Simulation summary

- Ni3Ca2O8 [C2/m], n-type conduction: HSE06 with spin–orbit coupling Seebeck coefficient at 600 K (doping 1e+18 per cm³) -757 μV/K, Seebeck coefficient at 600 K (doping 1e+19 per cm³) -559 μV/K, Seebeck coefficient at 600 K (doping 1e+20 per cm³) -361 μV/K, Seebeck coefficient at 600 K (doping 1e+21 per cm³) -166 μV/K
- HfP2 [Pnma], holes: HSE06 with spin–orbit coupling Seebeck coefficient at 600 K (doping 1e+20 per cm³) 4 μV/K
- Y2WO6 [P212121], holes: r2SCAN with spin–orbit coupling (remark: The holes are so heavy that they may hop rather than move in bands, which the calculation assumes) Seebeck coefficient at 600 K (doping 1e+18 per cm³) 770 μV/K, Seebeck coefficient at 600 K (doping 1e+19 per cm³) 572 μV/K, Seebeck coefficient at 600 K (doping 1e+20 per cm³) 374 μV/K, Seebeck coefficient at 600 K (doping 1e+21 per cm³) 184 μV/K
- Bi4Te5S [Cm], n-type conduction: r2SCAN with spin–orbit coupling (remark: The undoped crystal's own electrons and holes change the coefficient by 10 μV/K or more up to 10¹⁹ per cm³ at 300 K, up to 10¹⁹ at 600 K and up to 10²⁰ at 900 K, and the second set's often at heavier doping and lower temperature too. Those values hang on the gap, and on giving electrons and holes the same relaxation time. r2SCAN usually makes a gap too narrow. HSE06 gives these bands a gap of 0.04 eV) Seebeck coefficient at 600 K (doping 1e+18 per cm³) -7 μV/K
- PbBi4Te7 [P-3m1], electrons: r2SCAN with spin–orbit coupling (remark: The undoped crystal's own electrons and holes change the coefficient by 10 μV/K or more up to 10¹⁹ per cm³ at 300 K, up to 10¹⁹ at 600 K and up to 10²⁰ at 900 K, and the second set's often at heavier doping and lower temperature too. Those values, of which some even have their sign reversed, hang on the gap, and on giving electrons and holes the same relaxation time. r2SCAN usually makes a gap too narrow. HSE06 gives these bands a gap of 0.07 eV) Seebeck coefficient at 600 K (doping 1e+18 per cm³) 16 μV/K, Seebeck coefficient at 600 K (doping 1e+19 per cm³) -38 μV/K
- L21 AlNbFe2, valence-band holes: HSE06 with spin–orbit coupling Seebeck coefficient at 600 K (doping 1e+18 per cm³) 549 μV/K, Seebeck coefficient at 600 K (doping 1e+19 per cm³) 354 μV/K, Seebeck coefficient at 600 K (doping 1e+20 per cm³) 183 μV/K, Seebeck coefficient at 600 K (doping 1e+21 per cm³) 82 μV/K
- K3B6O10Cl [R3m], valence-band holes: HSE06 with spin–orbit coupling (remark: The holes are so heavy that they may hop rather than move in bands, which the calculation assumes) Seebeck coefficient at 600 K (doping 1e+18 per cm³) 848 μV/K, Seebeck coefficient at 600 K (doping 1e+19 per cm³) 649 μV/K, Seebeck coefficient at 600 K (doping 1e+20 per cm³) 451 μV/K, Seebeck coefficient at 600 K (doping 1e+21 per cm³) 254 μV/K
- 4H-SnS2, valence-band holes: HSE06 with spin–orbit coupling Seebeck coefficient at 600 K (doping 1e+18 per cm³) 815 μV/K, Seebeck coefficient at 600 K (doping 1e+19 per cm³) 616 μV/K, Seebeck coefficient at 600 K (doping 1e+20 per cm³) 418 μV/K, Seebeck coefficient at 600 K (doping 1e+21 per cm³) 226 μV/K
- In4RhCa [Pmma], valence-band holes: r2SCAN with spin–orbit coupling (remark: The undoped crystal's own electrons and holes change the coefficient by 10 μV/K or more up to 10²⁰ per cm³ at 300 K, up to 10²¹ at 600 K and up to 10²¹ at 900 K, and the second set's often at heavier doping and lower temperature too. Those values hang on the overlap, and on giving electrons and holes the same relaxation time. HSE06 gives these bands no gap) Seebeck coefficient at 600 K (doping 1e+18 per cm³) 3 μV/K, Seebeck coefficient at 600 K (doping 1e+19 per cm³) 3 μV/K, Seebeck coefficient at 600 K (doping 1e+20 per cm³) 3 μV/K, Seebeck coefficient at 600 K (doping 1e+21 per cm³) 2 μV/K
- Bi2PdFeZr2 [I-42d], valence-band holes: HSE06 with spin–orbit coupling Seebeck coefficient at 600 K (doping 1e+18 per cm³) 757 μV/K, Seebeck coefficient at 600 K (doping 1e+19 per cm³) 560 μV/K, Seebeck coefficient at 600 K (doping 1e+20 per cm³) 363 μV/K, Seebeck coefficient at 600 K (doping 1e+21 per cm³) 181 μV/K
- ZnLa2O4 [Pnma], n-type conduction: r2SCAN with spin–orbit coupling Seebeck coefficient at 600 K (doping 1e+21 per cm³) -30 μV/K
- Ta7Cu3O19 [P63/m], n-type conduction: DFT-HSE06 Seebeck coefficient at 600 K (doping 1e+18 per cm³) -644 μV/K, Seebeck coefficient at 600 K (doping 1e+19 per cm³) -446 μV/K, Seebeck coefficient at 600 K (doping 1e+20 per cm³) -251 μV/K, Seebeck coefficient at 600 K (doping 1e+21 per cm³) -76 μV/K
- In2Te5(I) [Cc], electrons: r2SCAN with spin–orbit coupling (remark: The undoped crystal's own electrons and holes change the coefficient by 10 μV/K or more up to 10¹⁸ per cm³ at 900 K, and the second set's often at heavier doping and lower temperature too. Those values hang on the gap, and on giving electrons and holes the same relaxation time. r2SCAN usually makes a gap too narrow. HSE06 gives these bands a gap of 1.22 eV) Seebeck coefficient at 600 K (doping 1e+21 per cm³) -53 μV/K
- SrSnP [P4/nmm], holes: r2SCAN with spin–orbit coupling (remark: The undoped crystal's own electrons and holes change the coefficient by 10 μV/K or more up to 10²¹ per cm³ at 300 K, up to 10²¹ at 600 K and up to 10²¹ at 900 K, and the second set's often at heavier doping and lower temperature too. Those values, of which some even have their sign reversed, hang on the overlap, and on giving electrons and holes the same relaxation time. r2SCAN can close a real gap. HSE06 gives these bands no gap) Seebeck coefficient at 600 K (doping 1e+20 per cm³) -6 μV/K
- ZnS [P3m1], holes: r2SCAN with spin–orbit coupling Seebeck coefficient at 600 K (doping 1e+18 per cm³) 669 μV/K, Seebeck coefficient at 600 K (doping 1e+19 per cm³) 472 μV/K, Seebeck coefficient at 600 K (doping 1e+20 per cm³) 279 μV/K
- AlCaBaF7 [P2/c], valence-band holes: HSE06 with spin–orbit coupling (remark: The holes are so heavy that they may hop rather than move in bands, which the calculation assumes) Seebeck coefficient at 600 K (doping 1e+18 per cm³) 777 μV/K, Seebeck coefficient at 600 K (doping 1e+19 per cm³) 578 μV/K, Seebeck coefficient at 600 K (doping 1e+20 per cm³) 379 μV/K, Seebeck coefficient at 600 K (doping 1e+21 per cm³) 175 μV/K
- TaSe3 [P21/m], electrons: HSE06 with spin–orbit coupling Seebeck coefficient at 600 K (doping 1e+18 per cm³) 18 μV/K
- PbCs2Cl6 [Fm-3m], valence-band holes: HSE06 with spin–orbit coupling Seebeck coefficient at 600 K (doping 1e+18 per cm³) 849 μV/K, Seebeck coefficient at 600 K (doping 1e+19 per cm³) 651 μV/K, Seebeck coefficient at 600 K (doping 1e+20 per cm³) 453 μV/K, Seebeck coefficient at 600 K (doping 1e+21 per cm³) 258 μV/K
- TiZrPb2O6 [P4mm], n-type conduction: HSE06 with spin–orbit coupling Seebeck coefficient at 600 K (doping 1e+18 per cm³) -454 μV/K, Seebeck coefficient at 600 K (doping 1e+19 per cm³) -260 μV/K, Seebeck coefficient at 600 K (doping 1e+20 per cm³) -101 μV/K
- Zr2HfSe6 [P-3m1], valence-band holes: r2SCAN with spin–orbit coupling (remark: The undoped crystal's own electrons and holes change the coefficient by 10 μV/K or more up to 10¹⁸ per cm³ at 600 K and up to 10¹⁹ at 900 K, and the second set's often at heavier doping and lower temperature too. Those values hang on the gap, and on giving electrons and holes the same relaxation time. r2SCAN usually makes a gap too narrow. HSE06 gives these bands a gap of 0.82 eV) Seebeck coefficient at 600 K (doping 1e+21 per cm³) 61 μV/K
- scheelite NbLaO4, n-type conduction: HSE06 with spin–orbit coupling Seebeck coefficient at 600 K (doping 1e+18 per cm³) -802 μV/K, Seebeck coefficient at 600 K (doping 1e+19 per cm³) -603 μV/K, Seebeck coefficient at 600 K (doping 1e+20 per cm³) -405 μV/K, Seebeck coefficient at 600 K (doping 1e+21 per cm³) -208 μV/K
- SrAl12O19 [P63/mmc], holes: r2SCAN with spin–orbit coupling Seebeck coefficient at 600 K (doping 1e+18 per cm³) 628 μV/K, Seebeck coefficient at 600 K (doping 1e+19 per cm³) 429 μV/K, Seebeck coefficient at 600 K (doping 1e+20 per cm³) 232 μV/K, Seebeck coefficient at 600 K (doping 1e+21 per cm³) 51 μV/K
- Cu2S [P43212], valence-band holes: HSE06 with spin–orbit coupling Seebeck coefficient at 600 K (doping 1e+18 per cm³) 792 μV/K, Seebeck coefficient at 600 K (doping 1e+19 per cm³) 594 μV/K, Seebeck coefficient at 600 K (doping 1e+20 per cm³) 396 μV/K, Seebeck coefficient at 600 K (doping 1e+21 per cm³) 200 μV/K
- CdC4N2H4Cl2 [C2/m], valence-band holes: HSE06 with spin–orbit coupling Seebeck coefficient at 600 K (doping 1e+18 per cm³) 741 μV/K, Seebeck coefficient at 600 K (doping 1e+19 per cm³) 543 μV/K, Seebeck coefficient at 600 K (doping 1e+20 per cm³) 346 μV/K, Seebeck coefficient at 600 K (doping 1e+21 per cm³) 158 μV/K
- Nd2O2(O2) [C2/m], holes: DFT-HSE06 Seebeck coefficient at 600 K (doping 1e+18 per cm³) 757 μV/K, Seebeck coefficient at 600 K (doping 1e+19 per cm³) 559 μV/K, Seebeck coefficient at 600 K (doping 1e+20 per cm³) 363 μV/K, Seebeck coefficient at 600 K (doping 1e+21 per cm³) 187 μV/K
- CaAuSb [P63/mmc], electrons: r2SCAN with spin–orbit coupling (remark: The undoped crystal's own electrons and holes change the coefficient by 10 μV/K or more up to 10²⁰ per cm³ at 300 K, up to 10²⁰ at 600 K and up to 10²¹ at 900 K, and the second set's often at heavier doping and lower temperature too. Those values, of which some even have their sign reversed, hang on the overlap, and on giving electrons and holes the same relaxation time. r2SCAN can close a real gap) Seebeck coefficient at 600 K (doping 1e+18 per cm³) 4 μV/K
- Ca4SiN4 [P21/c], n-type conduction: r2SCAN with spin–orbit coupling Seebeck coefficient at 600 K (doping 1e+21 per cm³) -34 μV/K
- GaReSi [P4/nmm], n-type conduction: r2SCAN with spin–orbit coupling (remark: The undoped crystal's own electrons and holes change the coefficient by 10 μV/K or more up to 10¹⁸ per cm³ at 300 K, up to 10¹⁹ at 600 K and up to 10²⁰ at 900 K, and the second set's often at heavier doping and lower temperature too. Those values hang on the gap, and on giving electrons and holes the same relaxation time. HSE06 gives these bands a gap of 0.63 eV) Seebeck coefficient at 600 K (doping 1e+18 per cm³) 0 μV/K
- BiN2F5 [Immm], valence-band holes: HSE06 with spin–orbit coupling (remark: The holes are so heavy that they may hop rather than move in bands, which the calculation assumes) Seebeck coefficient at 600 K (doping 1e+18 per cm³) 877 μV/K, Seebeck coefficient at 600 K (doping 1e+19 per cm³) 678 μV/K, Seebeck coefficient at 600 K (doping 1e+20 per cm³) 480 μV/K, Seebeck coefficient at 600 K (doping 1e+21 per cm³) 280 μV/K